Simulation summary

MnNiGa (I4mm) / r2SCAN meta-GGA / net magnetic moment: 1.45 μB per atom
Zr₆AlGe (P1̄), no spin / r2SCAN meta-GGA / volume: 21.2 Å³ per atom
Li₈TiP₄ (P4₂mc) / a fit to the RPA's screening (on r2SCAN's bands) / inverse range of the screening: 1.17 Å⁻¹
Be₃Al₂C₃ (P3m1) / HSE06 hybrid DFT / calculated least direct gap: 3.04 eV
Hf3P2S3 (R-3m) / r2SCAN+rVV10 / volume: 21.9 Å³ per atom
Cu₃Si₄CO₁₂F₂ (P1̄) / r2SCAN+U+rVV10 / shear modulus: 28 GPa / Young's modulus: 71 GPa
Mg₂HgCdTe₄ (I4̄) / r2SCAN+rVV10 / formation energy: -0.67 eV per atom
silver orthovanadate (Pmn2₁) / r2SCAN meta-GGA / electronic permittivity by r2SCAN: 5.13